Compound, Theory, Result
KBr(100) on a MnF2(110) substrate, r2SCAN+rVV10, work of separation 0.437 J/m²; shortest distance across 2.77 Å; interface dipole -0.967 eV
SrTiO3(100) on a BaMoO4(001) substrate, r2SCAN+rVV10, work of separation 1.19 J/m²; shortest distance across 2.18 Å; interface dipole 0.731 eV
Pm-3m LaB6(111) on Fm-3m ThP(100), r2SCAN+rVV10, work of separation 1.27 J/m²; shortest distance across 2.09 Å; contact potential 1.16 eV
Cu(100) on a ScAs(100) substrate, r2SCAN+rVV10, work of separation 2.03 J/m²; shortest distance across 2.49 Å; contact potential 0.338 eV
CaSc2O4(001) on a cubic ZrO2(111) substrate, r2SCAN+rVV10, work of separation 1.48 J/m²; shortest distance across 2.09 Å; interface dipole -0.628 eV
SrHCl(001) on a Ba2CaWO6(001) substrate, r2SCAN+rVV10, work of separation 0.569 J/m²; shortest distance across 2.95 Å; interface dipole 1.85 eV
rhombohedral Al2O3(0001) on an ilmenite-type CaSnO3(0001) substrate, r2SCAN+rVV10, work of separation 1.99 J/m²; shortest distance across 1.84 Å; interface dipole 1.98 eV
TiO2(101) (I4_1/amd) on an Y3TaO7(100) substrate, r2SCAN+rVV10, work of separation 1.30 J/m²; shortest distance across 1.77 Å; interface dipole 2.16 eV
BeO(10-10) on a RbSmO2(10-11) substrate, r2SCAN+rVV10, work of separation 0.269 J/m²; shortest distance across 2.78 Å; interface dipole 1.16 eV
monoclinic HfO2(10-1) on a Se(10-10) substrate, r2SCAN+rVV10, work of separation 0.501 J/m²; shortest distance across 2.33 Å; interface dipole 0.360 eV
NaF(100) on a Cs2S3(110) substrate, r2SCAN+rVV10, work of separation 0.187 J/m²; shortest distance across 2.82 Å; interface dipole 0.278 eV
InP(110) on a cubic CdSe(110) substrate, r2SCAN+rVV10, work of separation 1.25 J/m²; shortest distance across 2.53 Å; interface dipole -0.115 eV